Q: What does DFT-HSE06 give for monoclinic PtMnTe$_4$ in P2/m (remark: not the ground state)?
A: The theoretical energy gap is 0.0 eV.

Task: estimate the rev-vdW-DF2 result for trigonal RuRh$_2$ in P$\bar{3}$m1.
Answer: theoretical energy gap 0.0 eV

Q: What does r²SCAN+SOC give for hexagonal La2O3 in P-3m1 (+0.75% uniaxial strain along [1-100])?
A: The theoretical energy gap is 4.2 eV.
Experiment gives unstrained La2O3 (P-3m1) a band gap of 6.0 eV.

Task: estimate the HSEsol result for CrSi2-type tantalum digermanide (strained +2.25% in shear between [0001] and [1$\bar{1}$00]).
Answer: theoretical energy gap 0.0 eV
When unstrained TaGe2 (C40, P6222) is measured, the band gap is 0 eV (a metal, no gap).

Task: estimate the DFT-HSE06 result for tetragonal K$_2$CdGeO$_4$ in I$\bar{4}$.
Answer: theoretical energy gap 4.1 eV

Q: What does DFT-HSE06 give for K4SiGeSb4 in I222 (on the lattice of K4SiGeAs4)?
A: The theoretical energy gap is 0.8 eV.

Task: estimate the HSEsol result for tetragonal MgScTa in I4mm (lattice parameters set to MgScZr values).
Answer: theoretical energy gap 0.0 eV

Q: What does DFT-HSE06 give for trigonal HfNbN$_2$ in P$\bar{3}$m1?
A: The theoretical energy gap is 0.0 eV.